DFT results

At the DFT-PBEsol level, PtMnS4 (P2/m, monoclinic) (remark: not the ground state) shows a magnetization M of 0.5 μ_B/atom.

According to DFT-r2SCAN, SbRhF6 (R-3) has a c of 14.69 angstrom, a density of 4.817 g/cm3 and an average distance from each atom to its closest neighbor of 2.013 angstrom.

According to PET-OMat-S (machine-learned potential), AgScGa (P63/mmc, hexagonal) (remark: without LO-TO splitting) has a highest Γ-point phonon frequency of 230 cm⁻¹.

At the BLYP level, Au6BSn2 (Fm-3m) (on the lattice of Ni6BSn2) (remark: doubtful) shows a density of electronic states g(E) within roughly 0.2 eV on either side of the Fermi level of 0.291 states/eV per atom.

According to DFT-HSE06, Ru2Rh4In5Ga (I4mm, tetragonal) has a theoretical band gap of 0.0 eV.

According to WC, NaY2AgSe4 (P2/m) (remark: doubtful) has a hole effective mass mh* harmonically averaged over directions of 0.382 m₀.

At the SG4 level, NiAlGe (P4/nmm, tetragonal) shows a lowest zone-center optical phonon frequency (negative if imaginary) of 124.0 cm⁻¹.

At the MACE-MPA-0 (machine-learned potential) level, BeCdZn2Se4 (R3m, rhombohedral) shows a GH of 22.42 GPa, a Young's modulus E in the Hill approximation of 59.40 GPa, a stiffness matrix element C11 of 90.32 GPa, a stiffness matrix element C12 of 41.29 GPa, a stiffness matrix element C13 of 32.86 GPa and a stiffness matrix element C33 of 114.5 GPa.

According to optB88-vdW, RhNi2Mg3 (P4/mmm, tetragonal) has a density of electronic states g(E) within roughly 0.2 eV on either side of the Fermi level of 0.399 states/eV per atom.

At the r2SCAN+D4 level, CaP2N4 (Cc) shows a conduction-band effective mass of 0.92 m₀.

At the PET-OMat-S (machine-learned potential) level, Ti2Nb4CN5 (P3m1, trigonal) shows an incompressibility of 279 GPa.

According to PET-OMat-S (machine-learned potential), TaNbMoRh (P4mm, tetragonal) has a GH of 70.32 GPa, a Young's modulus E in the Hill approximation of 190.1 GPa, a stiffness matrix element C11 of 315.1 GPa, a stiffness matrix element C12 of 185.6 GPa, a stiffness matrix element C13 of 149.9 GPa and a stiffness matrix element C33 of 323.9 GPa.

At the DFT-PBEsol level, CsKIn2Cl6 (R3, rhombohedral) shows a stiffness matrix element C33 of 21.36 GPa, a stiffness matrix element C44 of 6.72 GPa, a highest Gamma-point phonon wavenumber of the calculated cell of 248.4 cm⁻¹, a Poisson's ratio νH in the Hill approximation of 0.370, a longitudinal sound velocity vl (polycrystalline) of 2.829 km s⁻¹ and a transverse wave speed cT in a polycrystalline solid of 1.284 km s⁻¹.

According to MACE-MPA-0 (machine-learned potential), Zn5Ag (P4/mmm, tetragonal) (remark: doubtful: the cell is unstable against strain in DFT) has a stiffness matrix element C44 of 11.12 GPa, a Poisson's ratio νH in the Hill approximation of 0.391, a longitudinal sound velocity vl (polycrystalline) of 3.381 km s⁻¹, a transverse wave speed cT in a polycrystalline solid of 1.429 km s⁻¹ and a Debye temperature (elastic) of 193.5 K.

At the DFT-PBEsol level, Mg2TiO4 (dimagnesium titanate) (P-3m1, trigonal) shows a static relative permittivity of 10. When Mg2TiO4 (Fd-3m) is measured, the static permittivity is 14.4 (ceramic, microwave frequency).

According to DFT-PBEsol, La6Zn3Cd (Amm2) has a ΔHf of -0.2 eV/atom.

According to DFT-HSE06, Ba2MgSeO6 (Fm-3m, cubic) has a ΔHf of -2.1 eV/atom.

At the DFT-PBEsol level, Hf3Zr3Rh4Cu2 (I4/mmm, tetragonal) shows an incompressibility of 168 GPa.

At the BEEF-vdW level, Fe6AlGe (P4/mmm, tetragonal) shows a ΔHf of -0.2 eV/atom.

At the DFT-PBEsol level, Ca2PdAu (Fm-3m, cubic) shows a density of electronic states g(E) within roughly 0.2 eV on either side of the Fermi level of 0.467 states/eV per atom, a mean Fermi speed of 6.876 10⁵ m/s, a Drude plasma energy ħω_p averaged over directions of 5.651 eV and a product of resistivity and electron mean free path, averaged over directions of 12.06 10⁻¹⁶ Ω m².

According to DFT-PBEsol, SrBi2TiO6 (R3, rhombohedral) (P = 4 GPa) has a cell volume per atom of 14 Å^3/atom.

At the DFT-r2SCAN level, CdMgS2 (Pmn21, orthorhombic) (uniaxial strain ε = +2.4% along [001]) shows a longest center-to-vertex distance in the S coordination polyhedron of 2.552 angstrom and a ⟨ε⊥⟩ of -0.986 %.

According to DFT-PBEsol, Cd4MgSe4Te (Imm2) (remark: without LO-TO splitting) has a highest Γ-point phonon frequency of 289 cm⁻¹.

According to r2SCAN-L, Al2NP (R3m) has a cell volume per atom of 15 Å^3/atom.

At the SevenNet-l3i5 (machine-learned potential) level, Ta2Nb4Mo5W (Cm, monoclinic) shows a GH of 44.43 GPa, a Young's modulus E in the Hill approximation of 125.0 GPa, a highest Gamma-point phonon wavenumber of the calculated cell of 230.9 cm⁻¹, a ΔH_mix relative to TaNb2Mo3 (P2/m) and TaNb2W3 (P2/m) of 2.832 meV per atom, a Poisson's ratio νH in the Hill approximation of 0.407 and a longitudinal sound velocity vl (polycrystalline) of 5.000 km s⁻¹.

At the M11-L level, RaSrBiAsO6 (R3, rhombohedral) shows a theoretical band gap of 2.4 eV.

At the DFT-PBEsol level, RuRh2Pt (I-4m2, tetragonal) (uniaxial ε_[001] = +1.5%, ε⊥ = 0) shows a density of electronic states g(E) within roughly 0.2 eV on either side of the Fermi level of 1.201 states/eV per atom, a mean Fermi speed of 4.434 10⁵ m/s, an elastic strain energy of 4.512 meV per atom and a uniaxial tensile stress (negative in compression) of 6.862 GPa.

At the DFT-HSE06 level, AlSc2In (Cmcm) shows a density of electronic states g(E) within roughly 0.2 eV on either side of the Fermi level of 0.393 states/eV per atom.

At the DFT-PBEsol level, Ti3NbAl2Ru6 (C2/m, monoclinic) shows an incompressibility of 235 GPa.

According to DFT-HSE06, YAl3O6 (R3, rhombohedral) has a theoretical lowest direct bandgap of 6.929 eV.

At the RPA@r2SCAN level, ZrNbAl4 (F-43m, cubic) shows a ΔHf of -0.4 eV/atom.

At the DFT-PBEsol level, PdAuZn (Cm) (-2.25% biaxial strain in the (001) plane) shows a density of electronic states g(E) within roughly 0.2 eV on either side of the Fermi level of 0.234 states/eV per atom, an elastic strain energy of 11.08 meV per atom and an average in-plane normal stress (+ tensile, − compressive) of -5.318 GPa.